We ran transition-state theory on RPBE//r2SCAN+rVV10 on the reaction O-Pd(acac)* + HCOOH → O-Pd(O2CH)* + Hacac (co-reactant's ligand exchange; following O-H* + Pd(acac)2 → O-Pd(acac)* + Hacac; the grafted Pd is bonded to one O and one OH of the surface) on hydroxylated α-cristobalite SiO<sub>2</sub>(101) (single silanols, 4.9 OH/nm²) (1.63 nm² supercell) (remark: r2SCAN+rVV10 missed its lab check on barriers) and found that its log10(r/s⁻¹) per free site from the gas at 1 Torr and 100 °C is -12.3, its log10(r/s⁻¹) per free site from the gas at 1 Torr and 200 °C is -9.5, its log10(r/s⁻¹) per free site from the gas at 1 Torr and 300 °C is -7.7, its log10(r/s⁻¹) per free site from the gas at 1 Torr and 400 °C is -6.4, its log10(k<sub>f</sub>/s⁻¹) at 100 °C starting from the adsorbed pre-reaction complex is -3.0 and its log10(k<sub>f</sub>/s⁻¹) at 200 °C starting from the adsorbed pre-reaction complex is 0.3.